DFT results

| compound | space group | measured | theory | result |
|---|---|---|---|---|
| tetragonal CuNbZr | P4/nmm, tetragonal | - | r2SCAN | reflectivity at 450 nm 54 %; reflectivity at 550 nm 55 %; reflectivity at 633 nm 57 %; reflectivity at 650 nm 56 % |
| greenockite (CdS) | - | longitudinal speed of sound = 4.24 km/s (wurtzite), transverse speed of sound = 1.84 km/s (wurtzite), Debye temperature = 215 K (from elastic constants, low-temperature limit, T = 0) | r2SCAN+rVV10 | Pugh ratio (K/G) 3.97; longitudinal wave velocity 4.19 km s⁻¹; sound velocity v$_T$ (shear mode) 1.82 km s⁻¹; v$_m$ 2.05 km s⁻¹; Θ$_D$ 209 K; amorphous limit of the lattice thermal conductivity 0.51 W m⁻¹ K⁻¹ |
| BaNiMo2O8 | R-3 | - | r2SCAN+U | m$_e$* 8.60 m_0 |
| orthorhombic Np$_3$O$_7$F | Cmmm, orthorhombic | - | r2SCAN+U | Np 6d electron count per atom (filled states) 1.4; band center ε_6d − E$_{VBM}$ of occupied Np states -4.21 eV; Np 5f electron count per atom (filled states) 3.5; band center ε_5f − E$_{VBM}$ of occupied Np states -1.98 eV; O 2p electron count per atom (filled states) 4.5; band center ε_2p − E$_{VBM}$ of occupied O states -3.19 eV |
| tetragonal InAuMg$_2$Ba | I4mm, tetragonal | - | r2SCAN | electronic DOS at the Fermi energy 0.72 per eV per atom |
| rhombohedral PaRb$_6$O$_6$ | R$\bar{3}$, rhombohedral | - | r2SCAN | mean Bader atomic volume of rubidium 26.7 Å³; mean Bader atomic volume of protactinium 15.9 Å³; mean Bader atomic volume of oxygen 17.7 Å³ |
| monoclinic AuY$_3$Ge$_3$ | C2/m, monoclinic | - | r2SCAN | color coordinate L* 75; CIELAB a* -2; CIELAB b* 0.00; chroma in the CIE L*a*b* colour space 2 |
| rhombohedral YLaAsTe | R3m, rhombohedral | - | r2SCAN+rVV10 | nearest-neighbour Y–As distance 2.89 angstrom; nearest-neighbour La–As distance 3.02 angstrom; nearest-neighbour Y–Te distance 3.13 angstrom |
| monoclinic Au$_6$Mg$_2$Sc | C2/c, monoclinic | - | r2SCAN | V$_{zz}$(Sc) 1.08 ×10²¹ V/m²; η$_Q$(Sc) 0.46; magnitude of e²qQ/h at the Sc site 5.73 MHz; highest nuclear quadrupole resonance frequency of scandium 1.20 MHz; V$_{zz}$(Mg) -0.32 ×10²¹ V/m²; η$_Q$(Mg) 0.91 |
| NbWMn4 | F-43m | - | r2SCAN | imaginary dielectric function ε$_2$ (interband only) at 0.5 eV 79; imaginary dielectric function ε$_2$ (interband only) at 0.75 eV 56; imaginary dielectric function ε$_2$ (interband only) at 1 eV 42; imaginary dielectric function ε$_2$ (interband only) at 1.25 eV 41; imaginary dielectric function ε$_2$ (interband only) at 1.5 eV 38; imaginary dielectric function ε$_2$ (interband only) at 2 eV 29 |
| rhombohedral Fe$_9$Ta$_2$Sc | R$\bar{3}$m, rhombohedral | - | r2SCAN | total DOS at the Fermi energy calculated with SOC 0.45 per eV per atom; E$_{coh}$ with spin-orbit coupling 5.10 eV/atom |
| LaYRh2Ga2 | P-3m1 | - | r2SCAN | La 5d electron count per atom (filled states) 2.0; centroid of the occupied La 5d PDOS (E$_F$ = 0) -2.27 eV; La 4f electron count per atom (filled states) 0.2; centroid of the occupied La 4f PDOS (E$_F$ = 0) -1.61 eV; Y 4d electron count per atom (filled states) 2.0; centroid of the occupied Y 4d PDOS (E$_F$ = 0) -2.60 eV |
| monoclinic Ta$_2$SrO$_6$ | C2/m, monoclinic | - | r2SCAN | second-order elastic constant C$_{44}$ 52.1 GPa; second-order elastic constant C$_{55}$ 64.5 GPa; second-order elastic constant C$_{66}$ 48.7 GPa; second-order elastic constant C$_{15}$ 29.2 GPa; second-order elastic constant C$_{25}$ 14.8 GPa; second-order elastic constant C$_{35}$ 2.2 GPa |
| tetragonal AuBa$_8$P$_5$ | I$\bar{4}$, tetragonal | - | r2SCAN+rVV10 | m* of holes parallel to the (001) plane 3.4 m_0; m$_h$* (∥ c) 1.6 m_0 |
| cubic Na$_6$O$_9$S$_2$ | Fm$\bar{3}$m, cubic | - | GW (G0W0 from r2SCAN) | calculated smallest direct band-gap energy E$_g$,dir 6.45 eV; Z$_{VBM}$ 0.77; CBM quasiparticle weight Z 0.88 |
| monoclinic AuRhLa$_3$O | P2$_1$/m, monoclinic | - | r2SCAN | formation energy -1.56 eV/atom |
| hexagonal GaCrNbC | P$\bar{6}$m2, hexagonal | - | r2SCAN | magnetic moment per atom 0.00 Bohr magnetons per atom |
| tetragonal PtPd$_2$Cr | I$\bar{4}$m2, tetragonal | - | r2SCAN | maximum ρλ over the transport axes 16.5 ×10⁻¹⁶ Ω m² |
| hexagonal InTiCu$_2$ | P6$_3$/mmc, hexagonal | - | r2SCAN | magnitude of e²qQ/h at the Ti site 8.60 MHz; highest nuclear quadrupole resonance frequency of titanium 1.84 MHz; V$_{zz}$(In) 15.6 ×10²¹ V/m²; η$_Q$(In) 0.00; magnitude of e²qQ/h at the In site 291 MHz; highest nuclear quadrupole resonance frequency of indium 48.5 MHz |
| monoclinic Ti$_5$Te$_6$Se$_2$ | C2/m, monoclinic | - | r2SCAN+rVV10 | magnetic moment per atom 0.00 Bohr magnetons per atom |
| CuCd2(AsO4)2 | P-1 | - | r2SCAN+U | V$_{zz}$(Cu) -10.5 ×10²¹ V/m²; η$_Q$(Cu) 0.04; magnitude of e²qQ/h at the Cu site 55.7 MHz; highest nuclear quadrupole resonance frequency of copper 27.8 MHz; V$_{zz}$(Cd) 7.30 ×10²¹ V/m²; η$_Q$(Cd) 0.61 |
| SrCa3Sn2 | Pmc21 | - | r2SCAN shifted to the HSE06 gap | calculated onset–gap separation (E$_{onset}$ − E$_{gap}$) 0.36 eV; photon energy at which the direct absorption coefficient reaches 10 μm⁻¹ 1.51 eV; direct optical absorption coefficient α at λ = 589 nm 69 per μm; ideal PCE at 0.5 μm absorber thickness (direct transitions only) 14.6 % |
| monoclinic YTl$_3$Cl$_6$ | C2, monoclinic | - | r2SCAN+rVV10 shifted to the HSE06 gap | zero-frequency electronic refractive index 1.85; ε$_∞$ 3.42; refractive index at 589 nm 1.90; Δn(λ → ∞) 0.054; birefringence at 589 nm 0.060; ν$_d$ 24 |
| tetragonal Bi$_3$Pd$_4$CaSr$_2$ | P$\bar{4}$m2, tetragonal | - | r2SCAN+rVV10 | maximum ρλ over the transport axes 44.0 ×10⁻¹⁶ Ω m² |
| NiPdPt2 | R-3m | - | r2SCAN | real part of the dielectric function at 633 nm -15; ε$_2$ at 633 nm 22 |
| FrCeAgS3 | Cmcm | - | r2SCAN+rVV10 | V$_{zz}$(Fr) 17.7 ×10²¹ V/m²; η$_Q$(Fr) 0.20; V$_{zz}$(Ag) -3.52 ×10²¹ V/m²; η$_Q$(Ag) 0.65; V$_{zz}$(Ce) 7.84 ×10²¹ V/m²; η$_Q$(Ce) 0.83 |
| monoclinic Al$_7$Ag$_5$ | Pm, monoclinic | - | r2SCAN | average net Bader charge per Ag atom -0.74 e; average net Bader charge per Al atom 0.53 e |
| hexagonal Al$_3$CoSc$_3$Si$_2$ | P$\bar{6}$2m, hexagonal | - | r2SCAN | shear modulus μ 92.0 GPa; E 218 GPa; Poisson's ratio σ 0.18; mass density 3.72 g cm⁻³; bulk modulus of elasticity 115 GPa; A$_U$ 0.17 |
| tetragonal Co$_5$WTi$_4$ | P4/mmm, tetragonal | - | r2SCAN | absolute local spin moment on W including SOC 0.35 μB; net spin magnetisation including spin-orbit coupling 6.16 μB per formula unit |
| monoclinic Sn$_3$La$_8$Sb$_3$ | C2, monoclinic | - | r2SCAN+rVV10 | nearest-neighbour La–Sn distance 3.22 angstrom; nearest-neighbour La–Sb distance 3.23 angstrom |
| tetragonal ZnCo$_2$ | I4/mmm, tetragonal | - | r2SCAN | magnetic moment per atom 1.09 Bohr magnetons per atom |
| orthorhombic Ga$_3$VMg$_2$ | Cmcm, orthorhombic | - | r2SCAN | V 3d electron count per atom (filled states) 4.1; centroid of the occupied V 3d PDOS (E$_F$ = 0) -1.26 eV; Ga 4s electron count per atom (filled states) 1.2; centroid of the occupied Ga 4s PDOS (E$_F$ = 0) -6.39 eV; Ga 4p electron count per atom (filled states) 2.7; centroid of the occupied Ga 4p PDOS (E$_F$ = 0) -3.37 eV |